Hexamethyldisilazane adsorbed on methylated amorphous SiO2 (a model of SiOCH), with 2.8 Si-CH3 and 1.4 OH per nm² (1.45 nm² cell) was studied in r²SCAN+rVV10 (remark: one patch of a glass that a learned potential made; the slab may have a lower form), where its change in the cell's dipole moment on adsorption (positive if its positive end points outward) equals 0.11 e Å, its zero-point correction to the adsorption energy equals 0.06 eV and its harmonic entropy of adsorption (250 °C, 1 bar) equals -206 J/(mol K).
Within r²SCAN+rVV10, (dimethylamino)trimethylsilane adsorbed on Si(100)-(2×1), with one NH2 and one H on each dimer, and every NH2 on the same side of the row (1.18 nm² cell) is found to have a change in the cell's dipole moment on adsorption (positive if its positive end points outward) of 0.13 e Å, a zero-point correction to the adsorption energy of 0.03 eV and a harmonic entropy of adsorption (250 °C, 1 bar) of -175 J/(mol K).
(1-ethyl-1,4-cyclohexadiene)(ethylbenzene)ruthenium adsorbed on β-Si3N4(0001) surface with OH and NH densities of 6.0 and 6.0 nm⁻², respectively (1.50 nm² periodic slab model) was studied in r²SCAN+rVV10 (remark: the slab has a lower form), where its change in the cell's dipole moment on adsorption (positive if its positive end points outward) equals 0.71 e Å, its zero-point correction to the adsorption energy equals 0.04 eV and its harmonic entropy of adsorption (250 °C, 1 bar) equals -200 J/(mol K).
Within r²SCAN+rVV10, HCOOH adsorbed on clean Mo(110) surface (1.12 nm² periodic slab model) is found to have a change in the cell's dipole moment on adsorption (positive if its positive end points outward) of 0.25 e Å, a change in work function on adsorption of -0.43 eV, a zero-point correction to the adsorption energy of 0.00 eV and a harmonic entropy of adsorption (250 °C, 1 bar) of -187 J/(mol K).
Within r²SCAN+rVV10, MoO2Br2 adsorbed on bare TiN(100) (1.16 nm² cell) is found to have a change in the cell's dipole moment on adsorption (positive if its positive end points outward) of -0.90 e Å, a change in work function on adsorption of 1.38 eV, a zero-point correction to the adsorption energy of 0.03 eV and a harmonic entropy of adsorption (250 °C, 1 bar) of -207 J/(mol K).
Within r²SCAN+rVV10, tetrakis(dimethylamido)titanium adsorbed on clean Co(0001) surface (0.84 nm² periodic slab model) (remark: crowded by its periodic images) is found to have a change in the cell's dipole moment on adsorption (positive if its positive end points outward) of 0.91 e Å, a change in work function on adsorption of -1.96 eV, a zero-point correction to the adsorption energy of 0.08 eV and a harmonic entropy of adsorption (250 °C, 1 bar) of -278 J/(mol K).
H2 adsorbed on a full inhibitor layer of chlorotrimethylsilane (bound by SiMe3Cl + H* → SiC3H9* + HCl; 2.7 per nm²) on OH-terminated amorphous Al2O3 (7.2 OH nm⁻²) (1.11 nm² periodic slab model) was studied in r²SCAN+rVV10 (remark: one patch of a glass that a learned potential made; the slab has a lower form), where its change in the cell's dipole moment on adsorption (positive if its positive end points outward) equals -0.01 e Å, its zero-point correction to the adsorption energy equals 0.09 eV and its harmonic entropy of adsorption (250 °C, 1 bar) equals -95 J/(mol K).
HfCl4 adsorbed on W(110) with a (2×1) array of threefold-coordinated O adatoms at a coverage of 0.5 ML (1.13 nm² periodic slab model) was studied in r²SCAN+rVV10, where its change in the cell's dipole moment on adsorption (positive if its positive end points outward) equals -0.35 e Å, its change in work function on adsorption equals 0.54 eV, its zero-point correction to the adsorption energy equals 0.03 eV and its harmonic entropy of adsorption (250 °C, 1 bar) equals -178 J/(mol K).
HfCl4 adsorbed on OH-terminated amorphous HfO2 (6.7 OH nm⁻²) (1.19 nm² periodic slab model) was studied in r²SCAN+rVV10 (remark: one patch of a glass that a learned potential made), where its change in the cell's dipole moment on adsorption (positive if its positive end points outward) equals -0.92 e Å, its zero-point correction to the adsorption energy equals 0.04 eV and its harmonic entropy of adsorption (250 °C, 1 bar) equals -185 J/(mol K).
Mo(C6H6)2 adsorbed on OH-terminated amorphous Ta2O5 (4.7 OH nm⁻²) (1.27 nm² periodic slab model) was studied in r²SCAN+rVV10 (remark: one patch of a glass that a learned potential made; the slab has a lower form), where its change in the cell's dipole moment on adsorption (positive if its positive end points outward) equals -0.01 e Å, its zero-point correction to the adsorption energy equals 0.05 eV and its harmonic entropy of adsorption (250 °C, 1 bar) equals -171 J/(mol K).
Within r²SCAN+rVV10, H2O adsorbed on a full inhibitor layer of butylamine (bound by BuNH2 → C4H10N* + ½ H2; 2.5 per nm²) on clean Ru(0001) surface (1.57 nm² periodic slab model) is found to have a change in the cell's dipole moment on adsorption (positive if its positive end points outward) of -0.01 e Å, a change in work function on adsorption of 0.01 eV, a zero-point correction to the adsorption energy of 0.05 eV and a harmonic entropy of adsorption (250 °C, 1 bar) of -125 J/(mol K).
Within r²SCAN+rVV10, TiBr4 adsorbed on clean Cu(111) surface (0.88 nm² periodic slab model) is found to have a change in the cell's dipole moment on adsorption (positive if its positive end points outward) of 0.07 e Å, a change in work function on adsorption of -0.14 eV, a zero-point correction to the adsorption energy of -0.01 eV and a harmonic entropy of adsorption (250 °C, 1 bar) of -173 J/(mol K).
Within r²SCAN+rVV10, H2O adsorbed on a full inhibitor layer of (dimethylamino)trimethylsilane (bound by SiMe3(NMe2) + H* → SiC3H9* + C2H7N; 2.7 per nm²) on a-WO3 with 4.1 OH/nm² (W native oxide model) (1.46 nm² periodic slab model) (remark: one patch of a glass that a learned potential made) is found to have a change in the cell's dipole moment on adsorption (positive if its positive end points outward) of -0.10 e Å and a zero-point correction to the adsorption energy of 0.08 eV.
Within r²SCAN+rVV10, H2O adsorbed on a full inhibitor layer of (dimethylamino)trimethylsilane (bound by SiMe3(NMe2) + H* → SiC3H9* + C2H7N; 2.7 per nm²) on amorphous MoO3 with an OH density of 4.1 nm⁻², as a model of native Mo oxide (1.46 nm² periodic slab model) (remark: one patch of a glass that a learned potential made) is found to have a change in the cell's dipole moment on adsorption (positive if its positive end points outward) of -0.15 e Å, a zero-point correction to the adsorption energy of 0.09 eV and a harmonic entropy of adsorption (250 °C, 1 bar) of -138 J/(mol K).
Bis(cyclopentadienyl)dimethylhafnium adsorbed on AlN(0001), with NH2 on three in four of the top Al atoms and NH3 on the rest (1.00 nm² cell) was studied in r²SCAN+rVV10 (remark: the polar slab has an unscreened field), where its change in the cell's dipole moment on adsorption (positive if its positive end points outward) equals -0.27 e Å, its zero-point correction to the adsorption energy equals 0.01 eV and its harmonic entropy of adsorption (250 °C, 1 bar) equals -178 J/(mol K).
H2 adsorbed on hydroxylated monoclinic ZrO2(-111), with 4.5 bridging OH per nm², carrying the product of O-H* + MoO2Cl2 → O-MoO2Cl* + HCl (1.33 nm² periodic slab model) was studied in r²SCAN+rVV10 (remark: the precursor's own reaction is doubtful), where its change in the cell's dipole moment on adsorption (positive if its positive end points outward) equals 0.04 e Å, its zero-point correction to the adsorption energy equals 0.10 eV and its harmonic entropy of adsorption (250 °C, 1 bar) equals -95 J/(mol K).
Within r²SCAN+rVV10, bis(acetylacetonato)dicarbonylruthenium adsorbed on bare C54-TiSi2(001) (1.57 nm² cell) (remark: a lower, reacted state exists; includes a rearrangement of the surface; the adsorbed molecule has a nearly broken bond; the slab has a lower form) is found to have a change in the cell's dipole moment on adsorption (positive if its positive end points outward) of 0.35 e Å, a change in work function on adsorption of -0.43 eV, a zero-point correction to the adsorption energy of -0.06 eV and a harmonic entropy of adsorption (250 °C, 1 bar) of -276 J/(mol K).